[DFT-r2SCAN] NaP5 in P2_1/m: electronic permittivity = 8.61